DFT results

Crystal	System	Theory	Remark	Shortest Ir–Ir bond length [Å]	Longest Ir-Ir bond distance [Å]	Ir(surface)-C(adsorbate) bond distance [Å]
pristine iridium (111) substrate	surface Ir atom (bonded to 9 Ir, and to C of the adsorbate; 0.1 Å above the adsorbate-free surface's top heavy atom) beside the adsorbed product of the step Ru(EtCp)2 → Ru(EtCp)* + EtCp*, coverage 0.98 per nm²	r²SCAN+rVV10	the product may have lower forms	2.70	2.76	2.12